DFT results

* monoclinic ScSrBS4 (P21/m, no. 11): HSE06 calculated least direct gap 2.48 eV, calculated band gap with spin-orbit coupling 2.24 eV